Simulation summary

We ran EAM (force field) on Al3Zr2 (space group Fdd2, #43) (-3% biaxial strain in the (001) plane) and found that its volume is 19.6 Å³/atom.
When SrPtGa2Si (space group I4mm) (at 2.5 GPa) is calculated with r2SCAN, the change in volume is -2.734 %.
We ran r2SCAN on RuSc6S2 (space group P-62m, #189) and found that its volume is 18.9 Å³/atom.
When CuPN2 (space group I-42d, #122) (+1.6% biaxial strain in the (100) plane) is calculated with GLLB-SC, the mean electron mass is 0.41 m_e.
When ordered In0.6Al0.4Sb0.4As0.6 (space group Imm2, #44) is calculated with PET-MAD-S 1.6+D3(BJ) (machine-learned potential), the lowest optical phonon at the zone centre (negative if imaginary) is 34.56 cm⁻¹.
When Pt3Co7Fe2 (space group Cm, #8) (-2% biaxial strain in the (001) plane) is calculated with HSE06 (remark: doubtful: the cells may be in different spin or electronic states, so their differences needn't come from the stated change), the net moment is 1.74 μB/atom.
We ran r2SCAN on Ag2GeSTe2 (space group Cmc21, #36) (+1.6% uniaxial strain along [100]) and found that its volume is 28.0 Å³/atom.
We ran r2SCAN on Ti4SnSiC2 (space group P-6m2) (+1% uniaxial strain along [11-20], other dimensions held) and found that its density of states within about 0.2 eV of the Fermi level is 0.397 states/eV per atom, its energy relative to the unstrained cell is 1.232 meV/atom and its uniaxial stress, positive in tension is 2.875 GPa.
We ran PBEsol+D3(BJ) on silicon diselenide (space group P-3m1, #164) and found that its calculated smallest direct gap is 1.156 eV.
We ran r2SCAN on Rb2PbSb2 (space group Ibam) and found that its calculated band gap is 0.43 eV.
When La5Cd2Sn (space group I4/mcm) (-1.2% biaxial strain in the (001) plane) is calculated with mBEEF, the density of states within about 0.4 eV of the Fermi level is 1.215 states/eV per atom.
When Ni2PdPtFe4 (space group Cmmm, #65) (at 5 GPa) is calculated with r2SCAN+rVV10, the density of states within about 0.2 eV of the Fermi level is 0.595 states/eV per atom, the spin polarisation near the Fermi level is -52.97 %, the largest spin moment on one atom is 3.071 μB and the orbital moment of the most magnetic element is 0.051 μB.